1. Sc2Ir2Ga (Immm): DFT (r2SCAN) permittivity at 633 nm (ε1) 3.3, permittivity at 633 nm (ε2) 12
2. Zr5AlPb3 (P63/mcm, #193): DFT (r2SCAN) permittivity at 633 nm (ε1) 5.5, permittivity at 633 nm (ε2) 21
3. Ca3Ag6Sn5 (Immm, #71): DFT (r2SCAN) permittivity at 633 nm (ε1) -0.49, permittivity at 633 nm (ε2) 22
4. ZrNiRuGa (F-43m, #216): DFT (r2SCAN) permittivity at 633 nm (ε1) 8.7, permittivity at 633 nm (ε2) 19
5. Mg2AuZn (P4/mmm, #123): DFT (r2SCAN) permittivity at 633 nm (ε1) -31, permittivity at 633 nm (ε2) 12
6. Pd5AuZn4 (P4/mmm, #123): DFT (r2SCAN) permittivity at 633 nm (ε1) -8.1, permittivity at 633 nm (ε2) 13
7. Cu4Au5Ga2 (C2/m, #12): DFT (r2SCAN) permittivity at 633 nm (ε1) -14, permittivity at 633 nm (ε2) 11
8. Sr2Bi4Sb (Fmmm, #69): r²SCAN+rVV10 permittivity at 633 nm (ε1) -17, permittivity at 633 nm (ε2) 8.1
9. WMo2Al8 (C2/m, #12): DFT (r2SCAN) permittivity at 633 nm (ε1) 26, permittivity at 633 nm (ε2) 16
10. CaNi2RhB (P4/mmm, #123): DFT (r2SCAN) permittivity at 633 nm (ε1) -10, permittivity at 633 nm (ε2) 22
11. LaTc2C2 (Fddd, #70): DFT (r2SCAN) permittivity at 633 nm (ε1) 2.2, permittivity at 633 nm (ε2) 22
12. La2Pt3AuSn4 (P-4m2): DFT (r2SCAN) permittivity at 633 nm (ε1) -0.99, permittivity at 633 nm (ε2) 17
13. Ti4Ir3Pd (Pmma, #51): DFT (r2SCAN) permittivity at 633 nm (ε1) 1.9, permittivity at 633 nm (ε2) 23
14. Ni4Zn3Ga (Pmma): DFT (r2SCAN) permittivity at 633 nm (ε1) -6.7, permittivity at 633 nm (ε2) 13
15. Nb5Ga2Sn (Fmmm, #69): DFT (r2SCAN) permittivity at 633 nm (ε1) 4.6, permittivity at 633 nm (ε2) 24
16. HfAu6In (C2/m, #12): DFT (r2SCAN) permittivity at 633 nm (ε1) -12, permittivity at 633 nm (ε2) 28
17. NdPtSn (P-62m): DFT (r2SCAN) permittivity at 633 nm (ε1) 7.0, permittivity at 633 nm (ε2) 23
18. Hf4PtN2 (Cmcm, #63): DFT (r2SCAN) permittivity at 633 nm (ε1) 0.43, permittivity at 633 nm (ε2) 15
19. Nb3Si2 (P4/mbm, #127): DFT (r2SCAN) permittivity at 633 nm (ε1) -0.01, permittivity at 633 nm (ε2) 22
20. Ti5CO2N2 (R-3m): DFT (r2SCAN) permittivity at 633 nm (ε1) -11, permittivity at 633 nm (ε2) 5.7
21. ScZn2Al2 (I4/mmm, #139): DFT (r2SCAN) permittivity at 633 nm (ε1) 2.5, permittivity at 633 nm (ε2) 27
22. Rh18Zn11B8 (P4/mbm): DFT (r2SCAN) permittivity at 633 nm (ε1) -0.22, permittivity at 633 nm (ε2) 17
23. AgAl6 (P-1): DFT (r2SCAN) permittivity at 633 nm (ε1) -32, permittivity at 633 nm (ε2) 34
24. MgNi3B2 (P6422, #181): DFT (r2SCAN) permittivity at 633 nm (ε1) -5.9, permittivity at 633 nm (ε2) 22